crystal & symmetry & case & measured & theory & result \\
\hline
SnGe$_{5}$Se$_{5}$Te & P2/m & under an applied pressure of 2 GPa & - & DFT-PBEsol & volume 22 Å³/atom \\
Cr2B & I4/mcm & +1% biaxial strain in the (001) plane & unstrained Cr2B (tetragonal, I4/mcm): band gap 0 eV (metallic, no gap) & DFT-HSE06 & calculated band gap 0.0 eV \\
Sc3Pd4Zn2 & C2/m & - & - & DFT-HSE06 & formation energy -0.9 eV/atom \\
V3Mo4 & I4/mmm & - & - & DFT-r2SCAN & formation energy -0.1 eV/atom \\